alpha-lead tin fluoride (P4/nmm, No. 129) / r²SCAN+rVV10 / magnetic moment 0.0 μB per atom
tetragonal ordered Hf2.5Zr0.5Os2 (P4/mmm, No. 123) / r²SCAN / magnetic moment 0.0 μB per atom
monoclinic Cr2Mg28BiCaO32 (Cm, No. 8) / HSE06 (remark: the magnetic order is undecided) / magnetic moment 0.0 μB per atom
tetragonal V2Si (I4/mcm, No. 140) / r²SCAN (remark: the magnetic order is undecided) / magnetic moment 0.2 μB per atom